{"compound": "bare RuAl (110) substrate", "system": "Ru atom (bonded to 7 C, and to 2 Al and 2 Ru of the surface) of intact adsorbed Ru(EtCp)2, coverage 1.00 per nm²", "method": "r²SCAN+rVV10", "remark": "partly dissociated, with a bond stretched by over 18%; at best metastable, as a reacted form is lower", "shortest Ru–C bond [Å]": 2.12, "largest bonded Ru–C distance [Å]": 2.37, "shortest adsorbate–surface Ru–Al distance [Å]": 2.61, "longest Ru–Al bond length to the surface [Å]": 2.71, "shortest bond length Ru-Ru (to the surface) [Å]": 2.89, "longest bond length Ru-Ru (to the surface) [Å]": 3.04}
{"compound": "low-cristobalite SiO₂ (101) facet terminated by single silanols at 4.9/nm²", "system": "Ru atom (in C7H9Ru; bonded to 5 C, and to 2 O of the surface) of the adsorbed product of the step O-H* + Ru(EtCp)(dmpd) → O-Ru(EtCp)* + Hdmpd (dmpd = 2,4-dimethylpentadienyl), coverage 0.61 per nm²", "method": "r²SCAN+rVV10", "remark": "the product may have lower forms", "shortest Ru–C bond [Å]": 2.08, "largest bonded Ru–C distance [Å]": 2.14, "shortest adsorbate–surface Ru–O distance [Å]": 2.06, "longest Ru–O bond length to the surface [Å]": 2.31, "height z (z = 0 at the top heavy atom of the adsorbate-free surface) [Å]": 1.0}
{"compound": "amorphous InGaZnO4 with 6.9 OH per nm²", "system": "Ru atom (in a molecule with no bond to the surface; bonded to 10 C) of intact adsorbed Ru(EtCp)2, coverage 0.86 per nm²", "method": "r²SCAN+rVV10", "remark": "one small patch, and a learned potential made the glass; the surface is metastable, as it has a lower form", "shortest Ru–C bond [Å]": 2.17, "largest bonded Ru–C distance [Å]": 2.21, "height z (z = 0 at the top heavy atom of the adsorbate-free surface) [Å]": 2.0}
{"compound": "clean α-Al₂O₃(0001)", "system": "Ru atom (bonded to 10 C, and to Al of the surface) of intact adsorbed RuCp2, coverage 0.73 per nm²", "method": "r²SCAN+rVV10", "shortest Ru–C bond [Å]": 2.17, "largest bonded Ru–C distance [Å]": 2.22, "adsorbate–substrate bond distance d(Ru–Al) [Å]": 2.88, "height z (z = 0 at the top heavy atom of the adsorbate-free surface) [Å]": 3.3}
{"compound": "clean Rh(111)", "system": "Ru atom (bonded to 7 C, and to 3 Rh of the surface) of intact adsorbed Ru(EtCp)2, coverage 1.01 per nm²", "method": "r²SCAN+rVV10", "remark": "partly dissociated, with a bond stretched by over 18%", "shortest Ru–C bond [Å]": 2.09, "largest bonded Ru–C distance [Å]": 2.34, "shortest adsorbate–surface Ru–Rh distance [Å]": 2.53, "longest Ru–Rh bond length to the surface [Å]": 2.98, "height z (z = 0 at the top heavy atom of the adsorbate-free surface) [Å]": 2.3}
{"compound": "0.25 ML O(hcp)/Ru(0001)-(2×2)", "system": "Ru atom (in C7H5O2Ru; bonded to 7 C, and to 2 Ru of the surface) of reacted RuCpEt(CO)2 (split into C7H5O2Ru (on Ru) and C2H5 (on Ru)), coverage 0.99 per nm²", "method": "r²SCAN+rVV10", "remark": "other products may be lower", "shortest Ru–C bond [Å]": 1.95, "largest bonded Ru–C distance [Å]": 2.27, "shortest bond length Ru-Ru (to the surface) [Å]": 2.68, "longest bond length Ru-Ru (to the surface) [Å]": 2.69, "height z (z = 0 at the top heavy atom of the adsorbate-free surface) [Å]": 1.2}
{"compound": "(110) surface of molybdenum with a 2×1 superstructure of oxygen in threefold hollows at half-monolayer coverage", "system": "Ru atom (bonded to 7 C) of intact adsorbed tricarbonyl(1,3-cyclohexadiene)ruthenium, coverage 0.89 per nm²", "method": "r²SCAN+rVV10", "remark": "at best metastable, as a reacted form is lower", "shortest Ru–C bond [Å]": 1.90, "largest bonded Ru–C distance [Å]": 2.33, "height z (z = 0 at the top heavy atom of the adsorbate-free surface) [Å]": 1.7}
{"compound": "Ir(111), with a quarter layer of O in fcc hollows (2×2)", "system": "Ru atom (in C10H9Ru; bonded to 10 C) of the adsorbed product of the step RuCp2 → C10H9Ru* + H* (RuCp2 dissociates at a C-H bond of a ring), coverage 0.98 per nm²", "method": "r²SCAN+rVV10", "remark": "the product may have lower forms", "shortest Ru–C bond [Å]": 2.16, "largest bonded Ru–C distance [Å]": 2.27, "height z (z = 0 at the top heavy atom of the adsorbate-free surface) [Å]": 2.4}